Calculated properties

ThZrSb(001) [I4/mmm] by RPBE -> dissociative adsorption barrier of gas-phase NH$_{3}$ (RPBE) 0.46 eV, activation barrier E$_{a}$ for NH$_{3}$(ads) dissociation calculated with the RPBE functional 0.90 eV, transition-state energy E$_{TS}$ for dissociative adsorption of NH$_{3}$ with the RPBE functional 0.46 eV, non-dissociative NH$_{3}$ adsorption energy with the RPBE functional -0.44 eV, RPBE dissociative adsorption energy of NH$_{3}$ (adjacent fragments) -1.30 eV
BaLa3Al4Ge2 [Amm2], (001) surface by RPBE -> dissociative adsorption barrier of gas-phase NH$_{3}$ (RPBE) 0.51 eV, activation barrier E$_{a}$ for NH$_{3}$(ads) dissociation calculated with the RPBE functional 0.95 eV, transition-state energy E$_{TS}$ for dissociative adsorption of NH$_{3}$ with the RPBE functional 0.51 eV, non-dissociative NH$_{3}$ adsorption energy with the RPBE functional -0.43 eV, RPBE dissociative adsorption energy of NH$_{3}$ (adjacent fragments) -0.78 eV
CaTmBC2 [I4mm], (110) surface by RPBE -> dissociative adsorption barrier of gas-phase NH$_{3}$ (RPBE) 0.00 eV, activation barrier E$_{a}$ for NH$_{3}$(ads) dissociation calculated with the RPBE functional 0.58 eV, transition-state energy E$_{TS}$ for dissociative adsorption of NH$_{3}$ with the RPBE functional -0.02 eV, non-dissociative NH$_{3}$ adsorption energy with the RPBE functional -0.60 eV, RPBE dissociative adsorption energy of NH$_{3}$ (adjacent fragments) -1.67 eV
LaMgSi(101) [Pnma] by RPBE -> dissociative adsorption barrier of gas-phase NH$_{3}$ (RPBE) 0.13 eV, activation barrier E$_{a}$ for NH$_{3}$(ads) dissociation calculated with the RPBE functional 0.76 eV, transition-state energy E$_{TS}$ for dissociative adsorption of NH$_{3}$ with the RPBE functional 0.13 eV, non-dissociative NH$_{3}$ adsorption energy with the RPBE functional -0.62 eV, RPBE dissociative adsorption energy of NH$_{3}$ (adjacent fragments) -1.57 eV
Ca2MgZn2 [P4/mbm], (001) surface by RPBE -> dissociative adsorption barrier of gas-phase NH$_{3}$ (RPBE) 0.61 eV, activation barrier E$_{a}$ for NH$_{3}$(ads) dissociation calculated with the RPBE functional 1.15 eV, transition-state energy E$_{TS}$ for dissociative adsorption of NH$_{3}$ with the RPBE functional 0.61 eV, non-dissociative NH$_{3}$ adsorption energy with the RPBE functional -0.54 eV, RPBE dissociative adsorption energy of NH$_{3}$ (adjacent fragments) -1.11 eV
Ca$_{2}$Zn(001) [I4/mmm] by RPBE -> dissociative adsorption barrier of gas-phase NH$_{3}$ (RPBE) 0.59 eV, activation barrier E$_{a}$ for NH$_{3}$(ads) dissociation calculated with the RPBE functional 1.08 eV, transition-state energy E$_{TS}$ for dissociative adsorption of NH$_{3}$ with the RPBE functional 0.59 eV, non-dissociative NH$_{3}$ adsorption energy with the RPBE functional -0.49 eV, RPBE dissociative adsorption energy of NH$_{3}$ (adjacent fragments) -1.18 eV
NaBaMgAg(001) [P4/nmm] by RPBE -> dissociative adsorption barrier of gas-phase NH$_{3}$ (RPBE) 0.68 eV, activation barrier E$_{a}$ for NH$_{3}$(ads) dissociation calculated with the RPBE functional 1.08 eV, transition-state energy E$_{TS}$ for dissociative adsorption of NH$_{3}$ with the RPBE functional 0.68 eV, non-dissociative NH$_{3}$ adsorption energy with the RPBE functional -0.40 eV, RPBE dissociative adsorption energy of NH$_{3}$ (adjacent fragments) -0.67 eV
ScCu$_{2}$(110) [I4/mmm] by RPBE -> dissociative adsorption barrier of gas-phase NH$_{3}$ (RPBE) 0.29 eV, activation barrier E$_{a}$ for NH$_{3}$(ads) dissociation calculated with the RPBE functional 1.11 eV, transition-state energy E$_{TS}$ for dissociative adsorption of NH$_{3}$ with the RPBE functional 0.29 eV, non-dissociative NH$_{3}$ adsorption energy with the RPBE functional -0.82 eV, RPBE dissociative adsorption energy of NH$_{3}$ (adjacent fragments) -0.91 eV
BaMg$_{2}$Si$_{2}$(103) [I4/mmm] by RPBE -> dissociative adsorption barrier of gas-phase NH$_{3}$ (RPBE) 0.35 eV, activation barrier E$_{a}$ for NH$_{3}$(ads) dissociation calculated with the RPBE functional 0.97 eV, transition-state energy E$_{TS}$ for dissociative adsorption of NH$_{3}$ with the RPBE functional 0.35 eV, non-dissociative NH$_{3}$ adsorption energy with the RPBE functional -0.62 eV, RPBE dissociative adsorption energy of NH$_{3}$ (adjacent fragments) -0.63 eV